Calculated properties

According to r2SCAN+rVV10, a Ruddlesden-Popper Sr2TiO4 supercell (4 f.u.) containing 1 K on the Sr sublattice and 1 Ta on the Ti sublattice (stress-free orthorhombic cell (Pmm2), most stable ordering examined) (remark: not checked against measurements) has a theoretical band gap of 2.3 eV.
At the HSE06 on r2SCAN+rVV10 geometries level, Y,Si-codoped polar orthorhombic (Pca2_1) ZrO2 with Y on 6.25% and Si on 3.12% of the cation sites and compensating vacancies on 1.56% of the O sites (zero stress, one Zr29Y2SiO63 special quasirandom structure (SQS)) (remark: not checked against measurements) shows a theoretical band gap (counting any defect levels) of 5.2 eV.
According to DD-PBE0 on r2SCAN+rVV10 geometries, perovskite SrHfO3 with 1 Sr vacancy and 1 O vacancy in 8 formula units (lowest arrangement found, stress-free, space group Pm) (remark: not checked against measurements) has a theoretical band gap of 5.0 eV.
At the r2SCAN+rVV10 level, wurtzite Al0.67Sc0.33N with Si on 8.33% of the cation sites and C on 8.33% of the anion sites (stress-free, one quasi-random Al28Sc16Si4C4N44 cell) (remark: the same calculation in HSE06 missed its lab check) shows a theoretical band gap (counting any defect levels) of 2.3 eV.
At the r2SCAN meta-GGA level, Ce-alloyed polar Pca2₁ Hf0.5Zr0.5O2 with Ce on 6.25% of cation sites (epitaxially strained to the (111) plane of the polar phase at +1% biaxial strain, in its own lowest-energy orientation, single Hf15Zr15Ce2O64 SQS) (remark: not checked against measurements) shows a theoretical band gap (counting any defect levels) of 2.3 eV.
At the HSE06 on r2SCAN+rVV10 geometries level, wurtzite AlN with 8.33% In on the cation sublattice (Al44In4N48 SQS (one configuration), (0001) film strained biaxially by +2%, homogeneous +P to -P or reverse switching through the layered hexagonal structure) shows a theoretical band gap (at the transition state) of 4.1 eV.
According to DFT-LDA, wurtzite Al0.83Sc0.17N with 12.5% In on the cation sublattice (zero stress, one Al34Sc8In6N48 special quasirandom structure (SQS)) (remark: the same calculation in HSE06 missed its lab check) has a theoretical band gap (counting any defect levels) of 3.1 eV.
According to HSE06 on r2SCAN+rVV10 geometries, a 4-layer stack of H-MoTe2 in AbA BcB CaC AbA stacking (stacking sequence read from the bottom up, capital letters denote anions) (remark: not checked against measurements) has a theoretical band gap of 1.3 eV.
At the r2SCAN meta-GGA level, Ba-doped antipolar orthorhombic Pbca ZrO2 with 3.12% Ba on the cation sites and 1.56% charge-compensating O vacancies on the O sites (zero stress, one Zr31BaO63 special quasirandom structure (SQS)) (remark: not checked against measurements) shows a theoretical band gap (counting any defect levels) of 4.2 eV.
According to HSE06 hybrid DFT, tetragonal (P42/nmc) ZrO2 with Mg on 3.12% of the cation sites and Ta on 6.25% of the cation sites (stress-free, one quasi-random Zr29Ta2MgO64 cell) (remark: not checked against measurements) has a theoretical band gap (counting any defect levels) of 5.6 eV.
At the rev-vdW-DF2 level, a 5-layer stack of MoS2 in AbA BaB AcA CaC AcA stacking (stacking sequence read from the bottom up, capital letters denote anions) (remark: not checked against measurements) shows a theoretical band gap of 0.9 eV.
At the HSE06 on r2SCAN+rVV10 geometries level, wurtzite GaN with 25% Sc on the cation sublattice ((0001) film, biaxial strain ε = -2%, one quasi-random cation arrangement in a Ga36Sc12N48 cell) (remark: this method missed its lab check) shows a theoretical band gap (counting any defect levels) of 3.9 eV.
At the HSE06 on r2SCAN+rVV10 geometries level, B3-type Zn0.67Mg0.33O with Be at 8.33% cation-site occupancy (zero stress, one Zn28Mg16Be4O48 special quasirandom structure (SQS)) (remark: this method missed its lab check) shows a theoretical band gap (counting any defect levels) of 3.5 eV.
According to r2SCAN+rVV10//rev-vdW-DF2, Rh2O3(II) (remark: on a k-mesh that can miss the band edges) has a theoretical band gap of 0.9 eV. Experiment gives Rh2O3 (Rh2O3-I, corundum, R-3c) an optical gap of 1.22 eV (indirect, weak transition near 830 nm, reflectance).
At the r2SCAN+rVV10 level, an (010)-oriented 180° domain boundary in polar orthorhombic ZrO2, space group Pca2_1 (with the tetragonal pattern reversed and the polar layers shifted by half a cell) (remark: not checked against measurements) shows a theoretical band gap (of a single domain, on the supercell's k-mesh) of 4.4 eV, a theoretical band gap (with the walls, on the supercell's k-mesh) of 3.9 eV, a valence band edge relative to a single domain's of 0.37 eV and a conduction band edge relative to a single domain's of -0.12 eV.
At the optB86b-vdW level, an AbA BcB CaC AbA homostructure of 4 WS2 monolayers (stacking sequence read from the bottom up, capital letters denote anions) (remark: not checked against measurements) shows a theoretical band gap of 1.1 eV.
According to HSE06 on r2SCAN+rVV10 geometries, polar orthorhombic (Pca21) ZrO2 with Ge on 6.25% of the cation sites ((001) film at -1% biaxial strain, one quasi-random Zr30Ge2O64 cell) (remark: not checked against measurements) has a theoretical band gap (counting any defect levels) of 5.4 eV.
According to HSE06 on r2SCAN+rVV10 geometries, anatase TiO2:Nd (2 Nd replacing Ti, 1 O vacancy, 16-formula-unit cell) (lowest-energy config. found, stress σ = 0, s.g. P1) (remark: not checked against measurements; 4f levels left out) has a theoretical band gap of 3.7 eV.
According to HSE06 hybrid DFT, wurtzite Al0.67Sc0.33N with Mg on 8.33% of the cation sites and Si on 8.33% of the cation sites (stress-free, one quasi-random Al24Sc16Si4Mg4N48 cell) (remark: this method missed its lab check) has a theoretical band gap (counting any defect levels) of 3.9 eV.
According to DFT-LDA, Pca2_1 Hf0.5Zr0.5O2:Y with 6.25% Y on the cation sublattice and 1.56% compensating plus 3.12% uncompensated V_O on the O sublattice (zero stress, one Hf15Zr15Y2O61 special quasirandom structure (SQS)) (remark: not checked against measurements) has a theoretical band gap (counting any defect levels) of 1.0 eV.
At the HSE06 on r2SCAN+rVV10 geometries level, Mg/Hf co-substituted wurtzite Al0.67Sc0.33N with cation-site fractions of 8.33% Mg and 8.33% Hf (zero stress, one Al24Sc16Hf4Mg4N48 special quasirandom structure (SQS)) (remark: this method missed its lab check) shows a theoretical band gap (counting any defect levels) of 3.5 eV.
According to HSE06 on r2SCAN+rVV10 geometries, baddeleyite-type TiO2 with 4 Hf for Ti in 8 formula units (single stress-free SQS cell, P1) (remark: not checked against measurements; functionals give different forms of the baddeleyite-type cell; the baddeleyite-type cell's phonons weren't tested) has a theoretical band gap of 4.6 eV.
According to rev-vdW-DF2, an 8-layer stack of BN in Ab Bc Ca Ab Bc Ca Ab Bc stacking (stacking sequence read from the bottom up, capital letters denote anions) (remark: not checked against measurements) has a theoretical band gap of 3.4 eV.
At the r2SCAN+rVV10 level, wurtzite GaN with La on 16.7% of the cation sites (stress-free, one quasi-random Ga40La8N48 cell) (remark: the same calculation in HSE06 missed its lab check) shows a theoretical band gap (counting any defect levels) of 1.7 eV.
According to r2SCAN meta-GGA, Pbcn-phase HfO2 with Ga substituting 18.8% of the cations, compensated by O vacancies at 4.69% of O sites (zero stress, one Hf26Ga6O61 special quasirandom structure (SQS)) (remark: not checked against measurements) has a theoretical band gap (counting any defect levels) of 4.1 eV.
At the HSE06 on r2SCAN+rVV10 geometries level, (Ca, Si) co-doped layered hexagonal AlN with 8.33% Ca and 8.33% Si on the cation sites, layers held flat (zero stress, one Al40Ca4Si4N48 special quasirandom structure (SQS)) (remark: this method missed its lab check) shows a theoretical band gap (counting any defect levels) of 4.2 eV.
According to HSE06 on r2SCAN+rVV10 geometries, antipolar o-HfO2 (Pbca) doped with 12.5 cat.% Nb and with N on 6.25% of the anion sites (zero stress, one Hf28Nb4O60N4 special quasirandom structure (SQS)) (remark: not checked against measurements) has a theoretical band gap (counting any defect levels) of 3.7 eV.
According to HSE06 hybrid DFT, polar Pca2₁ HfO2 with cation-site fractions of 3.12% Si and 3.12% Sn (zero stress, one Hf30SiSnO64 special quasirandom structure (SQS)) (remark: not checked against measurements) has a theoretical band gap (counting any defect levels) of 5.7 eV.
At the HSE06 on r2SCAN+rVV10 geometries level, anatase TiO2 co-doped with 1 Ga and 1 P on Ti sites per 8 formula units (lowest-energy config. found, stress σ = 0, s.g. P1) (remark: not checked against measurements) shows a theoretical band gap of 3.6 eV.
At the HSE06 on r2SCAN+rVV10 geometries level, polar orthorhombic (Pca21) ZrO2 with Sc on 3.12% of the cation sites and F on 1.56% of the anion sites (stress-free, one quasi-random Zr31ScO63F cell, uniform polarization reversal with the polar and spacer layers swapping roles) (remark: another path to the same state is lower) shows a theoretical band gap (at the transition state) of 6.2 eV.
At the HSE06 on r2SCAN+rVV10 geometries level, an (010)-oriented 180° domain boundary in polar orthorhombic HfO2, space group Pca2_1 (with the tetragonal pattern reversed and the polar layers in register, which is locally Pbca, strained across the polar axis by -3% along a and 0% along b) (remark: not checked against measurements) shows a theoretical band gap (of a single domain, on the supercell's k-mesh) of 6.1 eV, a theoretical band gap (with the walls, on the supercell's k-mesh) of 6.0 eV, a valence band edge relative to a single domain's of -0.02 eV and a conduction band edge relative to a single domain's of -0.10 eV.
According to r2SCAN+rVV10, a parallel bilayer of boron phosphide on WS2 in AbA Ca stacking (sites lettered from the bottom, anions in capitals, strained to a common lattice) (remark: not checked against measurements) has a theoretical band gap of 1.1 eV.